Simulation summary

We ran DFT-r2SCAN on Al7Cr (Fm-3m, cubic) and found that its magnetic moment per atom is 0.4 μB per atom.
We ran DFT-r2SCAN on BaLaMg2 (P4/mmm) and found that its ħω_p is 3.16 eV, its √⟨v_F²⟩ is 4.14 ×10⁵ m/s, its bulk resistivity × electron mean free path is 21.8 ×10⁻¹⁶ Ω m², its minimum plasma energy ħω_p is 2.71 eV, its highest plasma frequency ω_p in any direction is 3.37 eV and its ρλ along the most favorable axis is 19.4 ×10⁻¹⁶ Ω m².
We ran DFT-r2SCAN on AuCuInY (F-43m, cubic) and found that its interband contribution to ε_2 at 0.5 eV is 16, its interband contribution to ε_2 at 0.75 eV is 20, its interband contribution to ε_2 at 1 eV is 31, its interband contribution to ε_2 at 1.25 eV is 31, its interband contribution to ε_2 at 1.5 eV is 35 and its interband contribution to ε_2 at 2 eV is 23.
When CePd2Ge (Pnma) is calculated with DFT-r2SCAN, the volume per atom is 19 Å³/atom.
When NiPdRh (I4mm, tetragonal) is calculated with DFT-r2SCAN, the magnetic moment per atom is 0.8 μB per atom.
When BiSb9 (Cm) is calculated with r²SCAN+rVV10, the density of states at the Fermi level with spin-orbit coupling is 0.03 per eV per atom.
When AlPO4 (C2) is calculated with DFT-r2SCAN, the effective mass of electrons is 0.59 m_e.
We ran DFT-r2SCAN on GaMg8Sn2 (C2/m, monoclinic) and found that its L* is 87, its CIE a* is 0.00, its CIELAB yellow-blue coordinate b* is -3 and its colour coordinate C* (CIELAB) is 3.